Simulation summary

## BaMnRhP2 [I-4m2], (100) surface, 7.8 Å film
SOGGA results
WF: 3.8 eV

## AuCu3Sn4 [P-3m1], (10-10) surface, 10.8 Å film
DFT-r2SCAN results
WF: 4.5 eV

## MgNbRuAl [F-43m], (110) surface, 8.8 Å film
WC results
WF: 3.8 eV

## half-Heusler CuMgSb (1 1 0) surface, 8.7 Å thick
DFT-PBEsol results
WF: 3.9 eV

## Cu4MnSc5 (1 1 0) surface [P4/mmm, No. 123], 9.0 Å thick
DFT-PBEsol results
WF: 3.6 eV

## BiFr2F6, (10-11) slab, about 8 Å thick, orientation given in the ordered crystal's axes, with bromine in place of the outermost fluorine
DFT-r2SCAN results
remark: doubtful
WF: 6.6 eV

## Au2Ti (1 0 1) surface [I4/mmm, No. 139], 12.7 Å thick
DFT-PBEsol results
WF: 5.1 eV

## SnCa2Ba (1 1 0) surface [Cmcm, No. 63], 9.5 Å thick
DFT-HSE06 results
WF: 3.2 eV

## Ni2PtFe3, (110) slab, about 7 Å thick, orientation given in the ordered crystal's axes, with tungsten in place of the outermost iron
DFT-PBEsol results
WF: 4.9 eV

## TlHg2WF6 (0 1 0) surface [Immm, No. 71], 7.8 Å thick
HISS results
WF: 4.4 eV

## CuPd2Hf (1 0 0) surface [I4/mmm, No. 139], 7.9 Å thick
HISS+SOC results
WF: 4.1 eV

## AgAuCuSn [P21/m], (001) surface, 10.4 Å film
r2SCAN+SOC results
WF: 4.6 eV

## calcium ruthenium trioxide (CaRuO3), (001) slab, thickness: approx. 8 Å
DFT-HSE06 results
remark: doubtful
WF: 4.4 eV

## MgGa3 [Pm-3m], (111) surface, 9.5 Å film
r2SCAN+SOC results
WF: 3.9 eV

## Ag5MgSr, (100) slab, roughly 7 Å in thickness, outermost Ag sites occupied by Au
BLYP results
WF: 3.7 eV

## Sn2Ga3RhY3, (10-10) slab, about 12 Å thick, orientation given in the ordered crystal's axes, with lead in place of the outermost tin
DFT-r2SCAN results
WF: 3.4 eV

## In5Rh2Ba, (010) slab, about 8 Å thick, orientation given in the ordered crystal's axes, with zinc in place of the outermost indium
DFT-r2SCAN results
WF: 3.9 eV

## V5Mo4Rh [P4/mmm], (110) surface, 8.6 Å film
DFT-r2SCAN results
WF: 4.7 eV

## Ti2PS2 [R-3m, No. 166], free-standing 2D crystal, 2 layers thick
rVV10 results
WF: 5.7 eV

## WV8 (1 0 1) surface [I4/mmm, No. 139], 11.3 Å thick
DFT-HSE06 results
WF: 3.8 eV

## PtCoSe4 [P2/m, No. 10], free-standing 2D crystal, thickness 1 layer
DFT (LDA) results
WF: 5.7 eV

## NbWGe4 [C2/m], (110) surface, 9.3 Å film
SCAN results
WF: 4.9 eV

## Zn2Ca2Sr, (100) slab, slab thickness of about 9 Å, surface indexed in the ordered cell
DFT-HSE06 results
WF: 2.8 eV

## GaZn2Rh (0 1 0) surface [P2_1/m, No. 11], 4.1 Å thick
DFT-r2SCAN results
WF: 4.3 eV